Calculated properties

Q: What does MS2 give for Al2YGe2 (P-3m1, No. 164)?
A: The density of states within about 0.2 eV of the Fermi level is 0.318 states/eV per atom.

Task: estimate the PET-OMat-S (machine-learned potential) result for CaLaAgGa (F-43m).
Answer: longitudinal speed of sound in a polycrystal 3.657 km/s, transverse speed of sound in a polycrystal 1.964 km/s and elastic Debye temperature 219.1 K

Task: estimate the DFT-LDA result for Al2In3P3Sb2 (Imm2, No. 44).
Answer: volume 25.8 Å³ per atom

Q: What does GFN1-xTB (tight binding) give for GeSi2 (I-4m2, No. 119)?
A: The volume is 22.7 Å³ per atom.

Q: What does r2SCAN meta-GGA give for Ru2Cu3 (I4/mmm)?
A: The density of states within about 0.2 eV of the Fermi level is 1.017 states/eV per atom.

Task: estimate the DFT-LDA result for NaLiAgSb (F-43m).
Answer: formation energy -0.41 eV per atom

Task: estimate the r2SCAN meta-GGA result for HgCd2S2Te (P3m1, No. 156) (remark: doubtful: two programs disagree under PBEsol).
Answer: mean lattice thermal conductivity at 300 K 1.379 W/(m K), lattice thermal conductivity across the c axis at 300 K 1.595 W/(m K), lattice thermal conductivity along the c axis at 300 K 0.946 W/(m K) and mean lattice thermal conductivity at 300 K with a single isotope of each element 1.389 W/(m K)

Q: What does r2SCAN meta-GGA give for AlIn3P3Sb (Pmm2, No. 25) (+1% biaxial strain in the (100) plane)?
A: The calculated smallest direct gap is 0.748 eV.

Q: What does GGA-PBEsol give for CaC4S4 (I4_1/amd, No. 141)?
A: The volume is 23.3 Å³ per atom.

Q: What does TASK give for WTaSe3Te (P3m1, No. 156) (+1.5% biaxial strain in the (0001) plane)?
A: The calculated band gap is 0.00 eV.

Task: estimate the HSE06 hybrid DFT result for rock-salt GaN (Fm-3m, No. 225) (-3% biaxial strain in the (111) plane).
Answer: calculated smallest direct gap 4.711 eV, energy relative to the unstrained cell 35.32 meV/atom and mean in-plane stress, positive in tension -21.39 GPa
As measured, unstrained GaN (wurtzite, P63mc) has a band gap of 3.3 eV.

Q: What does B1WC give for HgZnSeTe (P3m1, No. 156) (-1.5% biaxial strain in the (001) plane)?
A: The calculated smallest direct gap is 0.407 eV.

Task: estimate the MS0 result for ScAgMgTe3 (Cm, No. 8).
Answer: volume 33.9 Å³ per atom

Task: estimate the GGA-PBEsol result for TaMoIr2 (Pmmm).
Answer: lowest optical phonon at the zone centre (negative if imaginary) 103.3 cm⁻¹, electron-phonon coupling constant λ 0.529 and electrons' mean free path at 300 K 7.240 nm

Q: What does HSE06 hybrid DFT give for Ga5PAs2Sb2 (Imm2, No. 44)?
A: The lowest optical phonon at the zone centre (negative if imaginary) is 51.98 cm⁻¹.

Q: What does HSE06 hybrid DFT give for In6P3As2Sb (P-4m2, No. 115)?
A: The calculated band gap is 0.60 eV.